DFT results

defective WZ AlN ([V_cation] = 2.08% of cation sites, [V_N] = 2.08% of N sites, mutually compensating), stress-free Al47N47 supercell, coherent polarization reversal via the layered hexagonal structure by DFT (r2SCAN) (remark: the same calculation in r2SCAN+rVV10 missed its lab check; real films switch at far lower fields) -> intrinsic coercive field from the path's steepest slope (forward) 28.8 MV/cm, intrinsic coercive field from the path's steepest slope (backward) 28.8 MV/cm
polar o-HfO2 with 3.12% of the cations replaced by Ca and 1.56% of the O sites left vacant as compensation, biaxially strained (-1%) (111) film, single Hf31CaO63 SQS, coherent polarization reversal through the tetragonal structure by r2SCAN+rVV10 (remark: this method missed its lab check; real films switch at far lower fields) -> intrinsic coercive field from the path's steepest slope (forward) 15.1 MV/cm, intrinsic coercive field from the path's steepest slope (backward) 12.8 MV/cm
Ti-doped polar orthorhombic ZrO2 (Pca2₁) with Ti on 25% of cation sites, zero stress, single Zr24Ti8O64 SQS, homogeneous polarization switching via Pbcm, O ions crossing the cation planes by r2SCAN+rVV10 (remark: this method missed its lab check; real films switch at far lower fields) -> intrinsic coercive field from the path's steepest slope (forward) 9.8 MV/cm, intrinsic coercive field from the path's steepest slope (backward) 10.8 MV/cm
Sn-doped polar orthorhombic Hf0.5Zr0.5O2 (Pca2₁) with Sn on 18.8% of cation sites, stress-free cell, one SQS of composition Hf13Zr13Sn6O64, uniform +P to -P reversal, polar ↔ spacer layers by DFT (r2SCAN) (remark: the same calculation in r2SCAN+rVV10 missed its lab check; real films switch at far lower fields) -> intrinsic coercive field from the path's steepest slope (forward) 11.2 MV/cm, intrinsic coercive field from the path's steepest slope (backward) 12.2 MV/cm
wurtzite-structure Al0.75Sc0.25N with 8.33% of its cation sites occupied by Lu, unstressed, one Al32Sc12Lu4N48 SQS, uniform polarity inversion across the flat-layer hexagonal state by DFT (r2SCAN) (remark: the same calculation in r2SCAN+rVV10 missed its lab check; real films switch at far lower fields) -> intrinsic coercive field from the path's steepest slope (forward) 16.7 MV/cm, intrinsic coercive field from the path's steepest slope (backward) 15.1 MV/cm
polar orthorhombic (Pca21) ZrO2 with Sc on 12.5% of the cation sites and F on 6.25% of the anion sites, stress-free, one quasi-random Zr28Sc4O60F4 cell, uniform polarization reversal with oxygen crossing the cation planes, through Pbcm by DFT (PBEsol) (remark: the same calculation in r2SCAN+rVV10 missed its lab check; real films switch at far lower fields) -> intrinsic coercive field from the path's steepest slope (forward) 13.2 MV/cm, intrinsic coercive field from the path's steepest slope (backward) 13.2 MV/cm
polar o-Hf0.5Zr0.5O2 with 6.25% of the cations replaced by Sc and 1.56% of the O sites left vacant as compensation, biaxially strained (-3%) (111) film, single Hf15Zr15Sc2O63 SQS, coherent polarization reversal through the tetragonal structure by DFT (r2SCAN) (remark: the same calculation in r2SCAN+rVV10 missed its lab check; probably an upper bound; real films switch at far lower fields) -> intrinsic coercive field from the path's steepest slope (forward) 6.7 MV/cm, intrinsic coercive field from the path's steepest slope (backward) 8.3 MV/cm
polar orthorhombic (Pca21) HfO2 with Ba on 3.12% of the cation sites and compensating vacancies on 1.56% of the O sites, (111) film at +1% biaxial strain, one quasi-random Hf31BaO63 cell, uniform polarization reversal through the tetragonal structure by r2SCAN+rVV10 (remark: this method missed its lab check; the tetragonal structure is distorted; real films switch at far lower fields) -> intrinsic coercive field from the path's steepest slope (forward) 19.8 MV/cm, intrinsic coercive field from the path's steepest slope (backward) 9.3 MV/cm
Ge-doped polar orthorhombic Hf0.5Zr0.5O2 (Pca2₁) with Ge on 3.12% of cation sites, zero stress, single Zr16Hf15GeO64 SQS, homogeneous polarization switching via Pbcm, O ions crossing the cation planes by r2SCAN+rVV10 (remark: this method missed its lab check; real films switch at far lower fields) -> intrinsic coercive field from the path's steepest slope (forward) 15.6 MV/cm, intrinsic coercive field from the path's steepest slope (backward) 15.8 MV/cm
wurtzite-structure AlN with 8.33% of its cation sites occupied by In, (0001) film with εxx = εyy = +3% in the film plane, one Al44In4N48 SQS supercell, all dipoles reversed together via the layered hexagonal structure by DFT (PBEsol) (remark: the same calculation in r2SCAN+rVV10 missed its lab check; real films switch at far lower fields) -> intrinsic coercive field from the path's steepest slope (forward) 23.8 MV/cm, intrinsic coercive field from the path's steepest slope (backward) 23.8 MV/cm
ZrO2 in space group Pca2₁ (No. 29), film orientation (001), biaxial strain -1%, switching mode uniform, path via Pbcm with O through the cation planes by r2SCAN+rVV10 (remark: this method missed its lab check; real films switch at far lower fields) -> intrinsic coercive field from the path's steepest slope (forward) 14.0 MV/cm, intrinsic coercive field from the path's steepest slope (backward) 14.0 MV/cm
Zn-doped wurtzite GaN with 18.8% cation substitution and compensating N vacancies on 6.25% of N sites, unstressed, one Ga39Zn9N45 SQS, uniform polarity inversion across the flat-layer hexagonal state by DFT-LDA (remark: the same calculation in r2SCAN+rVV10 missed its lab check; real films switch at far lower fields) -> intrinsic coercive field from the path's steepest slope (forward) 40.4 MV/cm, intrinsic coercive field from the path's steepest slope (backward) 39.1 MV/cm